Compound, Space group, Theory, Result
P4S3I2, #122, r2SCAN+rVV10, NN P–S separation 2.10 Å; NN P–I separation 2.48 Å
Ti5B6, #65, r2SCAN, average Ti Bader charge 1.37 e; average B Bader charge -1.14 e
K2PbCr2O8, #166, r2SCAN, electron effective mass for density of states calculations 6.0 m0; N_c at 300 K 3.7e+20 cm^-3; energy offset of the second conduction band from the first 0.00 eV; hole effective mass 5.9 m0; density-of-states mass m_d* for holes 15 m0; hole effective density of states (Nv) at 300 K 1.4e+21 cm^-3
C12H12Cl2N2O4S, #2, r2SCAN+rVV10, zz component of the S electric-field-gradient tensor in its principal axis system -1.79 ×10²¹ V/m²; S-site field-gradient asymmetry parameter 0.74; size of the S NMR quadrupolar coupling C_Q 3.00 MHz; highest S NQR frequency 1.63 MHz
LiOH·H2O, #12, HSE06, calculated electronic band gap 6.80 eV
RuSbPo, #14, r2SCAN, heat of formation -0.16 eV/atom
Ba6YCu3O11, Cm, r2SCAN, zz component of the Y electric-field-gradient tensor in its principal axis system -18.4 ×10²¹ V/m²; Y-site field-gradient asymmetry parameter 0.26
FePd2, #139, r2SCAN, Fe magnetic moment 3.35 μ_B; Pd magnetic moment 0.33 μ_B